Simulation summary

When a substitutional lithium impurity at the silver site in orthorhombic Mg3Ag2Ga9 [Immm] (x_Li = 25%) is calculated with rev-vdW-DF2, the density of states within about 0.4 eV of the Fermi level is 0.296 states/eV per atom.
When the (010) surface of SrAuIn [Pnma] (9.5 Å film) is calculated with DFT-HSE06 (remark: doubtful: it includes the strain energy of another functional's geometry), the surface energy is 0.74 J/m².